When R-3m Ti8C5(01-15) grown on P63mc AlN(10-10) is calculated with r2SCAN+rVV10 (remark: this method failed a lab check: work of separation), the interfacial work of separation is 3.22 J m⁻².

When P63/m Si3N4(10-10) deposited on P-3m1 Ge2Sb2Te5(0001) is calculated with r2SCAN+rVV10 with HSE06 band edges, the VBM of Si3N4 relative to Ge2Sb2Te5 is -1.85 eV and the CBM of Si3N4 relative to Ge2Sb2Te5 is 3.60 eV.

We ran r2SCAN+rVV10 on Fm-3m NaCl(100) grown on R3m MoS2(0001) and found that its interfacial work of separation is 0.247 J m⁻², its minimum distance across the interface d_min is 3.56 Å and its interface dipole barrier is 0.0597 eV.

When Fm-3m MgO(100) on Pbcn Rh2S3(001), fit 2 is calculated with r2SCAN+rVV10, the interfacial work of separation is 0.424 J m⁻², the minimum distance across the interface d_min is 2.55 Å and the interface dipole barrier is -0.665 eV.